DFT results

Crystal, Case, Method, Remark, Lower limit of log10 of the uptake rate on bare Si over that on HfO2 (500 °C), Lower limit of log10 of the uptake rate on bare Si over that on HfO2 (600 °C), Upper limit of log10 of the uptake rate on bare Si over that on HfO2 (500 °C), Upper limit of log10 of the uptake rate on bare Si over that on HfO2 (600 °C)
"bare Si(100), with buckled dimers (p(2×2)) versus amorphous HfO2 with 6.7 OH per nm²", "initial uptake of Si2H6 with no inhibitor, precursor at 10 Pa", transition-state theory on optB88-vdW//r2SCAN+rVV10 (no better than guessing on published processes), "r2SCAN+rVV10 missed its lab check on sticking probabilities; first steps on ideal surfaces, not a film's selectivity; one patch of a glass that a learned potential made; the limits are for a further step that takes 1 s or no time; this approach missed its lab check on selectivity", 1.8, 1.5, 3.6, 3.2